Task: estimate the SevenNet-l3i5 (machine-learned potential) result for the (100) surface of HfAsP (P4/nmm) (7.2 Å film).
Answer: surface energy σ 1.49 J m-2

Task: estimate the DFT (LDA) result for the (11-20) surface of CrIr (P-6m2) (6.6 Å film) (remark: doubtful: it includes the strain energy of another functional's geometry).
Answer: surface energy σ 3.57 J m-2